Calculated properties

We ran r²SCAN+rVV10 on CaHf(AsO4)2 (C2/m) and found that its shear modulus is 42 GPa and its Young's modulus is 104 GPa. We ran r2SCAN on Mn3Pd3Au2 (Cmmm) and found that its shear modulus is 58 GPa and its Young's modulus is 154 GPa. We ran r2SCAN on grattarolaite (Fe3O3(PO4)) and found that its shear modulus is 54 GPa and its Young's modulus is 144 GPa. When Cu13Si2 (P-1) is calculated with r²SCAN+rVV10, the shear modulus is 55 GPa and the Young's modulus is 148 GPa. When HfTi3N (Pmn21) is calculated with r²SCAN+rVV10, the shear modulus is 65 GPa and the Young's modulus is 170 GPa. When MoZn3 (Pm-3m) is calculated with r2SCAN, the shear modulus is 89 GPa and the Young's modulus is 223 GPa. We ran r2SCAN on Li2Sr2Mg15 (R-3m) and found that its shear modulus is 22 GPa and its Young's modulus is 53 GPa. When Pr4GaSe3 (Pm-3m) is calculated with r2SCAN, the shear modulus is 42 GPa and the Young's modulus is 106 GPa. We ran r2SCAN on Zr10C9 (C2/c) and found that its shear modulus is 157 GPa and its Young's modulus is 377 GPa. We ran r2SCAN on Fe5Ni (Cmmm) and found that its shear modulus is 78 GPa and its Young's modulus is 205 GPa. When MgFe2 (Fd-3m) is calculated with r2SCAN, the shear modulus is 44 GPa and the Young's modulus is 115 GPa. When rock-salt HoSe (Fm-3m) is calculated with r2SCAN, the shear modulus is 37 GPa and the Young's modulus is 97 GPa.